Q: What does r²SCAN give for the (210) Ir3Si4 surface in Pnma?
A: The work function is 4.9 eV.

Q: What does r²SCAN give for the (001) surface of BaMgAl in P4/nmm?
A: The work function is 2.0 eV.

Q: What does r²SCAN give for the (001) Hf3Ge surface in P4_2/n?
A: The work function is 4.2 eV.

Task: estimate the r2SCAN+rVV10 result for the (11-20) Ba2Pd9Hg surface in P-6m2.
Answer: work function 3.9 eV

Task: estimate the r²SCAN result for the (10-10) V5Ge3 surface in P6_3/mcm.
Answer: work function 4.8 eV

Q: What does r²SCAN give for the (151) TiTaB3 surface in Cmcm?
A: The work function is 4.0 eV.

Experimentally, CrB (Cmcm) has a work function of 3.03 eV (298 K).
Q: What does r²SCAN give for the (111) CrB surface in Cmcm?
A: The work function is 5.0 eV.

Q: What does r²SCAN give for the (110) NdNi4In surface in F-43m (spin-restricted)?
A: The work function is 3.9 eV.